DD-RSH-CAM predicts that As on O's site in wurtzite BeO (P63mc) (remark: this method missed its lab check on levels) has a FWHM at 300 K of the luminescence from hole capture by a centre of charge -1 of 0.88 eV. B2GP-PLYP-D3(BJ)//ωB97X-D3(BJ) predicts that the gas-phase dissociation AlMe(SiMe3) → AlMe + SiMe3 (remark: not checked against measurements) has a bond cleavage energy at 0 K of 1.43 eV. r2SCAN meta-GGA predicts that an O atom (bonded to 2 In and 2 Ga; 3.30 Å from the defect) at an O vacancy (charge +2; the missing O was bonded to 2 In and 1 Zn; nearest metals Zn at 2.0 Å, In at 2.0 Å, In at 2.6 Å, Ga at 3.1 Å and Ga at 3.2 Å) in amorphous InGaZnO4 (cooled at 270 K/ps) (remark: such values missed their lab check; a learned potential made the glass) has a ¹⁷O quadrupolar coupling constant C_Q of 3.56 MHz and a η (EFG) of 0.41. ωB97M-V/C-PCM//B3LYP-D4 with no outer waters and a literature proton hydration energy gives the ionization equilibrium [Zn(OH)₃(H₂O)]⁻ ⇌ H⁺ + [Zn(OH)₄]²⁻ in water (remark: the same calculation in ωB97M-V/SMD missed its lab check) a −log Ka at 25 °C of 19.4.